Calculated properties

We ran r²SCAN on TiFe<sub>5</sub>Si<sub>4</sub> (R-3m) and found that its volume is 10.6 Å³ per atom.
When LaNd<sub>2</sub>BiThO<sub>4</sub>Te (P4mm) is calculated with HSE06, the energy of formation is -2.95 eV per atom.